DFT results

Ba2Au2Al6Ge3 (I4mm)
functional: DFT-r2SCAN
shortest Au–Al bond length: 2.58 Å
shortest Al–Ge bond length: 2.59 Å
shortest Ba–Ge bond length: 3.34 Å

BaCu3Ga (Imma)
functional: DFT-r2SCAN
L* (CIELAB colour): 80
CIELAB red-green coordinate a*: 0.00
CIELAB yellow-blue coordinate b*: 4
metric chroma C*ab: 4

Li2Se2O7 (Pnma)
functional: DFT-r2SCAN
computed direct band gap: 3.94 eV

CaAu6Zn2 (P6/mmm)
functional: DFT-r2SCAN
imaginary part of the dielectric constant due to interband transitions at 0.5 eV: 48
imaginary part of the dielectric constant due to interband transitions at 0.75 eV: 17
imaginary part of the dielectric constant due to interband transitions at 1 eV: 14
imaginary part of the dielectric constant due to interband transitions at 1.25 eV: 16
imaginary part of the dielectric constant due to interband transitions at 1.5 eV: 15
imaginary part of the dielectric constant due to interband transitions at 2 eV: 14